rock-salt TiN (Fm-3m), +1.5% uniaxial strain along [001] by GFN1-xTB (tight binding) => energy difference ΔE with respect to the unstrained lattice 1.954 meV per atom, applied uniaxial stress (σ > 0 for tension) 3.765 GPa
TiSnS₄, 2D slab, in-plane ε_xx = ε_yy = +2% by PBE => energy difference ΔE with respect to the unstrained lattice 6.603 meV per atom, average in-plane stress (tensile positive) 1.488 N/m
Co₂Ni₂Cu₄Al₇ (P3m1), biaxially strained by -3.6% in the (0001) plane by MACE-MPA-0 (machine-learned potential) => energy difference ΔE with respect to the unstrained lattice 31.13 meV per atom, avg. in-plane stress (+ = tension) -10.22 GPa
GaNbO₄ (C2/m), biaxially strained by +1.5% in the (010) plane by PET-OMat-S (machine-learned potential) => energy difference ΔE with respect to the unstrained lattice 4.553 meV per atom, avg. in-plane stress (+ = tension) 3.592 GPa
Bi₂AsSb₃Se₄Te₅, 2D slab, uniaxial strain ε_xx = -2.4%, x ∥ shortest lattice vector by LDA => energy difference ΔE with respect to the unstrained lattice 3.743 meV per atom, in-plane uniaxial stress (+ tensile, − compressive) -1.749 N/m
cubic diamond (C), biaxially strained by -0.5% in the (001) plane by PET-MAD-S 1.6 (machine-learned potential) => energy difference ΔE with respect to the unstrained lattice 1.038 meV per atom, avg. in-plane stress (+ = tension) -5.770 GPa
Nb2Se2STe, sheet, -1% uniaxial strain in its plane, at right angles to a shortest lattice vector by MACE-MPA-0 (machine-learned potential) => energy difference ΔE with respect to the unstrained lattice 0.763 meV per atom, in-plane uniaxial stress (+ tensile, − compressive) -0.693 N/m
shandite-type Co₃Sn₂S₂, biaxially strained by +3% in the (101̄0) plane by MACE-MPA-0 (machine-learned potential) => energy difference ΔE with respect to the unstrained lattice 15.84 meV per atom, avg. in-plane stress (+ = tension) 4.981 GPa
PtAgCuAl (Pmmm), -1.6% uniaxial strain parallel to [010] by EAM (force field) (remark: doubtful: it relaxed to a cell whose proportions differ from the given one's by over 8%) => energy difference ΔE with respect to the unstrained lattice 1.110 meV per atom, applied uniaxial stress (σ > 0 for tension) -1.496 GPa
ordered Ta₀.₅Nb₂.₅Mo₃Al₂ (C2), biaxially strained by -1.2% in the (001) plane by SevenNet-l3i5 (machine-learned potential) => energy difference ΔE with respect to the unstrained lattice 5.501 meV per atom, avg. in-plane stress (+ = tension) -4.509 GPa
ordered Hf₀.₅Ti₀.₅O₂ (Pc), biaxially strained by -1.6% in the (001) plane by PBEsol => energy difference ΔE with respect to the unstrained lattice 5.994 meV per atom, avg. in-plane stress (+ = tension) -5.700 GPa
HgIn (R3̄m), biaxially strained by +1.2% in the (0001) plane by PBEsol (remark: doubtful) => energy difference ΔE with respect to the unstrained lattice 1.544 meV per atom
MoP (P6₃/mmc), -3% uniaxial strain parallel to [11̄00] by r2SCAN => energy difference ΔE with respect to the unstrained lattice 12.38 meV per atom, applied uniaxial stress (σ > 0 for tension) -9.158 GPa
CuPt-ordered InP₀.₅As₀.₅, biaxially strained by +1.5% in the (101̄0) plane by GFN1-xTB (tight binding) => energy difference ΔE with respect to the unstrained lattice 3.277 meV per atom, avg. in-plane stress (+ = tension) 1.288 GPa
In₂GaSb₂Bi (Imm2), -1.5% uniaxial strain parallel to [001] by LDA => energy difference ΔE with respect to the unstrained lattice 0.884 meV per atom, applied uniaxial stress (σ > 0 for tension) -0.536 GPa
Ni₆AlGe (P4/mmm), [001]–[110] shear strain: +1.2% by SevenNet-l3i5 (machine-learned potential) => energy difference ΔE with respect to the unstrained lattice 0.516 meV per atom, stress in shear 1.220 GPa
ordered PdGe₀.₅Si₀.₅ (P2₁), biaxially strained by +3% in the (100) plane by PBEsol (remark: doubtful) => energy difference ΔE with respect to the unstrained lattice 12.13 meV per atom
Hf₃Ru₃BiAs₂ (P3), biaxially strained by +1.5% in the (0001) plane by MACE-MPA-0 (machine-learned potential) => energy difference ΔE with respect to the unstrained lattice 4.931 meV per atom, avg. in-plane stress (+ = tension) 2.823 GPa
VGe₂As, 2D slab, in-plane ε_xx = ε_yy = +0.5% by MACE-MPA-0 (machine-learned potential) => energy difference ΔE with respect to the unstrained lattice 0.276 meV per atom, average in-plane stress (tensile positive) 0.264 N/m
Al₂Ga₂SiO₈ (C2/m), +1.6% uniaxial strain parallel to [100] by PET-OMat-S (machine-learned potential) => energy difference ΔE with respect to the unstrained lattice 1.242 meV per atom, applied uniaxial stress (σ > 0 for tension) 2.422 GPa
Si (Ia-3), -1% biaxial strain in the (001) plane by LDA => energy difference ΔE with respect to the unstrained lattice 2.283 meV per atom, avg. in-plane stress (+ = tension) -1.918 GPa
anatase-type ZrO₂, biaxially strained by +2% in the (001) plane by PBEsol => energy difference ΔE with respect to the unstrained lattice 8.732 meV per atom, avg. in-plane stress (+ = tension) 5.089 GPa
In₂GaP₃ (P3m1), biaxially strained by +1.5% in the (0001) plane by PET-OMat-S (machine-learned potential) => energy difference ΔE with respect to the unstrained lattice 4.534 meV per atom, avg. in-plane stress (+ = tension) 1.929 GPa
anatase TiO₂, biaxially strained by -1.5% in the (100) plane by Buckingham (force field) => energy difference ΔE with respect to the unstrained lattice 6.658 meV per atom, avg. in-plane stress (+ = tension) -6.524 GPa